First-principles data

Q: What does PBE give for a 2D slab of GeBiInTe4 (biaxial strain ε_∥ = +0.5%) (remark: doubtful)?
A: The CBM depth below vacuum is 4.5 eV.

Task: estimate the PBE result for a sheet of Sn3ZnO4 (remark: doubtful).
Answer: CBM depth below vacuum 2.7 eV

Task: estimate the LDA result for a sheet of Ge2SeTe.
Answer: CBM depth below vacuum 3.9 eV

Task: estimate the optB88-vdW result for a 2D slab of PbSe (lead selenide).
Answer: CBM depth below vacuum 3.3 eV

Q: What does HSE06@PBE give for a 2D slab of ordered Mo0.5W0.5Te2 (biaxial strain ε_∥ = +0.75%)?
A: The CBM depth below vacuum is 3.3 eV.

Task: estimate the rVV10 result for a 2D slab of ScInNb2S4Se4 (biaxial strain ε_∥ = +4%) (remark: doubtful).
Answer: CBM depth below vacuum 5.6 eV

Q: What does revPBE give for a sheet of MnCl2 (remark: not the ground state)?
A: The CBM depth below vacuum is 4.2 eV.

Task: estimate the LDA result for a 2D slab of GeSb2S4 (remark: doubtful).
Answer: CBM depth below vacuum 4.9 eV

Q: What does r2SCAN give for a sheet of CdAs2SnS6 (on the lattice of CdP2SnS6)?
A: The CBM depth below vacuum is 4.5 eV.

Task: estimate the PBEsol result for a 2D slab of ordered InTe0.5Se0.5 (uniaxial strain ε_yy = +2%, y in-plane and ⊥ shortest lattice vector) (remark: doubtful).
Answer: CBM depth below vacuum 4.3 eV

Task: estimate the PBE result for a sheet of BiSb5Se3Te6.
Answer: CBM depth below vacuum 4.3 eV

Task: estimate the MS2 result for a 2D slab of Bi2SeTe2.
Answer: CBM depth below vacuum 4.5 eV